First-principles data

reaction Al(N(CH$_{3}$)$_{2}$)2(EtCp)* → Al(N(CH$_{3}$)$_{2}$)(EtCp)* + N(CH$_{3}$)$_{2}$* on Al/Ru-terminated RuAl(110) by harmonic transition-state theory on optB88-vdW//rev-vdW-DF2 (remark: the same calculation in rev-vdW-DF2 missed its lab check on barriers) => log10 of the reaction probability per collision from the gas (300 °C) 0.0
vacuum-separated ZrO₂ (101) slab containing 6 cation planes and constructed from the tetragonal structure (space group P42/nmc), indexed on a 3.6 × 3.6 × 5.2 Å cell, with 2 H2O taken up on each face, doped with 2 Al for Zr and 1 O vacancy per 45 Å² cell, dopants in the middle layers by r²SCAN+rVV10 (remark: not checked against measurements; the doped film is only metastable; sensitive to the arrangement of H) => magnitude of the change on doping in the vacuum-level step 0.60 eV
the reaction AlH3(N(CH3)3)* → AlH3* + N(CH3)3* on Mo(110) precovered with 10.7 O per nm², 1.12 nm² cell by rev-vdW-DF2 (remark: this method missed its lab check on clean surfaces' barriers; the layer rearranges into a higher form than its reference, and a lower one may exist; an adsorbed state may be short-lived; it may split as it lands; the layer has a lower arrangement that the search missed; only an estimate, as no saddle converged; further bonds break past the saddle) => activation barrier from the adsorbed reactant 1.19 eV
diffusion of the pair of substitutional Si and a vacancy on Ni sites along the Σ5 (310)[001] symmetric tilt grain boundary in CsCl-type NiAl by RPBE (remark: not checked against measurements; the defect's lowest form includes an antisite, and might come apart) => segregation energy from the same defect in bulk NiAl (negative if bound) -1.43 eV
bare (110) surface of RuO₂, ordered monolayer of the thiol C12H26S (R-SH → RS* + H*, R = dodecyl, H* on a surface anion) by r²SCAN+rVV10 on rev-vdW-DF2 geometries (remark: not checked against measurements; r2SCAN+rVV10's magnetism here may be an artefact; a small difference, which magnifies errors; at one density or more, a packing that reacted further is lower, so the layer may not last; at one density or more, without spin, though the layer may be magnetic) => reaction energy per added molecule (on going from 3.40 to 5.10 per nm², negative if favourable) -2.3 eV
V_PH complex close to the In₀.₅Ga₀.₅As(pseudomorphic)/InP(001) interface, 2.3 Å into the InP from interface 1 by HISS (remark: one site in one model; not checked against measurements) => passivation reaction energy (negative if exothermic) exchanging atoms with H2 molecules (Fermi level at mid-gap of In0.5Ga0.5As) 0.06 eV
monoclinic HfO2 (space group P21/c), Ca on Hf's site next to interstitial Cu, charge +2, spin 1/2, about C1 symmetry, nucleus: Cu with 4 O at 1.80 to 1.83 Å, 1 Ca at 2.56 Å and 1 Hf at 2.60 Å, part of the defect, 3.86 Å from the atom with the most spin by DD-PBE0 on HSE06 geometries (remark: transition-metal guests' couplings missed their lab check) => isotropic ⁶³Cu hyperfine coupling a -2.22 MHz, axial ⁶³Cu hyperfine coupling b (A∥ = a + 2b) 0.21 MHz
clean amorphous Al₂O₃ with adsorbed O₃, coverage 0.90 per nm², intact by ωB97M-V//r²SCAN+rVV10 (remark: not checked against measurements; one small patch, and a learned potential made the glass) => adsorption energy (negative if bound) -0.79 eV